Relaxed structures from a DFT study of Ag on Mg's site in Mg3CdTe4 (P-43m)

They can include metastable forms and reference structures, such as a clean host or a free molecule. Learned potentials proposed many of the starting structures, and made any amorphous part.

A periodic cell (1 Ag, 6 Cd, 17 Mg and 24 Te atoms, charge +2, net moment 3 μB), relaxed in DD-RSH-CAM:
48
Lattice="6.4584 -6.4584 6.4584 6.4584 -6.4584 -6.4584 6.4584 12.9167 0" pbc="T T T"
Te 8.128 -4.854 -4.832
Te 8.113 1.659 -4.785
Te 11.287 4.789 -4.789
Ag 6.451 -3.189 -3.294
Mg 9.753 0.012 -3.302
Mg 9.655 6.436 -3.299
Mg 9.733 -6.505 -3.151
Mg 12.937 3.177 -3.24
Mg 6.462 3.259 -3.22
Te 4.828 -4.807 -1.658
Te 11.32 -4.853 -1.618
Te 8.12 -1.644 -1.648
Te 14.582 -1.65 -1.637
Te 4.824 1.65 -1.618
Te 11.288 1.606 -1.633
Te 17.726 1.645 -1.635
Te 8.121 4.831 -1.636
Te 14.55 4.801 -1.631
Cd 6.494 -6.485 0.008
Cd 13.05 -6.438 -0.004
Mg 9.728 -3.304 0.023
Mg 3.214 -3.158 0.013
Mg 16.158 -3.238 -0.002
Cd 6.429 0.017 0.015
Cd 12.926 -0.037 -0.015
Cd 19.273 -0.026 0.001
Mg 9.704 3.22 -0.022
Mg 16.093 3.15 -0.001
Mg 3.288 3.303 0.013
Cd 6.482 6.472 -0.02
Te 11.226 -8.024 1.585
Te 8.078 -4.819 1.63
Te 11.273 -1.653 1.618
Te 4.831 -1.628 1.643
Te 8.14 1.597 1.609
Te 11.265 4.841 1.61
Te 8.137 8.094 1.608
Te 14.505 1.642 1.661
Te 4.898 4.803 1.66
Mg 9.718 -0.017 3.231
Mg 6.527 3.189 3.232
Mg 12.873 3.252 3.237
Mg 9.687 6.457 3.225
Mg 9.639 -6.398 3.292
Mg 6.455 -3.228 3.251
Te 8.074 -8.063 4.838
Te 8.125 -1.658 4.818
Te 11.279 1.631 4.825

A periodic cell (6 Cd, 18 Mg and 24 Te atoms), relaxed in DD-RSH-CAM:
48
Lattice="6.4584 -6.4584 6.4584 6.4584 -6.4584 -6.4584 6.4584 12.9167 0" pbc="T T T"
Cd 6.457 -6.448 -6.455
Te 8.111 -4.828 -4.814
Te 11.302 -1.659 -4.817
Te 8.116 1.617 -4.818
Te 11.272 4.826 -4.819
Mg 9.7 -6.461 -3.229
Mg 6.461 -3.24 -3.233
Mg 9.719 -0.011 -3.233
Mg 6.479 3.206 -3.229
Mg 12.916 3.239 -3.232
Mg 9.679 6.464 -3.23
Te 11.273 -11.268 -1.635
Te 8.096 -8.088 -1.639
Te 4.817 -4.817 -1.634
Te 11.305 -4.838 -1.638
Te 8.12 -1.668 -1.643
Te 14.568 -1.645 -1.639
Te 4.839 1.619 -1.633
Te 11.291 1.632 -1.639
Te 8.108 4.808 -1.639
Mg 9.68 -9.68 0.004
Cd 12.941 -6.477 -0.006
Mg 9.714 -3.253 0.009
Mg 3.223 -3.222 0
Mg 16.154 -3.237 0.003
Cd 6.48 -0.019 0
Cd 12.929 -0.01 -0.002
Mg 3.25 3.208 0.008
Mg 9.7 3.22 0.001
Cd 6.474 6.45 -0.003
Cd 12.912 6.461 0.001
Te 11.288 -8.097 1.637
Te 8.102 -4.827 1.637
Te 11.3 -1.656 1.641
Te 4.829 -1.644 1.638
Te 8.12 1.615 1.638
Te 14.548 1.643 1.639
Te 11.274 4.827 1.639
Te 8.094 8.103 1.639
Mg 9.692 -6.463 3.23
Mg 6.466 -3.235 3.23
Mg 9.71 -0.021 3.234
Mg 6.487 3.208 3.228
Mg 12.908 3.233 3.23
Mg 9.685 6.469 3.23
Te 8.09 -8.091 4.82
Te 8.118 -1.661 4.822
Te 11.287 1.63 4.824

A periodic cell (1 Ag, 6 Cd, 17 Mg and 24 Te atoms, charge +3, net moment 2 μB), relaxed in HSE06 with forces of up to 0.11 eV/Å left:
48
Lattice="6.4584 -6.4584 6.4584 6.4584 -6.4584 -6.4584 6.4584 12.9167 0" pbc="T T T"
Te 8.07 1.655 -4.786
Te 11.181 4.823 -4.681
Te 8.513 -4.493 -4.401
Ag 6.067 -3.543 -3.582
Mg 9.961 0.213 -3.52
Mg 12.889 3.238 -3.159
Mg 9.513 6.492 -3.215
Mg 9.875 -6.595 -2.974
Te 8.708 -2.396 -2.625
Te 4.823 1.598 -1.699
Te 11.205 -11.129 -1.63
Te 14.629 -1.558 -1.584
Te 11.264 1.613 -1.591
Te 8.008 4.805 -1.608
Te 14.476 4.877 -1.588
Te 11.098 8.165 -1.633
Te 11.557 -5.011 -1.515
Cd 18.856 -0.25 -0.243
Mg 9.86 -3.447 -0.058
Mg 3.443 3.334 -0.07
Cd 6.543 6.62 -0.059
Mg 16.122 -3.218 0.036
Cd 12.893 -0.044 0.014
Mg 9.684 3.279 -0.025
Cd 12.831 6.536 -0.046
Mg 9.556 9.805 0.008
Mg 15.966 3.21 0.051
Cd 13.055 -6.667 0.218
Cd 6.123 0.382 0.392
Te 8.028 -4.745 1.529
Te 11.2 -1.673 1.566
Te 11.22 4.919 1.603
Te 11.073 -8.065 1.699
Te 4.807 -1.668 1.654
Te 8.206 1.622 1.655
Te 14.406 1.646 1.67
Te 5.066 4.762 1.689
Te 8.065 8.187 1.666
Mg 9.488 -6.355 3.246
Mg 6.509 -3.205 3.25
Mg 12.869 -3.178 3.193
Mg 12.812 3.291 3.214
Mg 9.664 6.549 3.215
Mg 9.717 -0.06 3.274
Mg 6.671 3.158 3.388
Te 11.234 1.661 4.842
Te 8.142 -1.692 4.889
Te 14.425 4.922 4.852
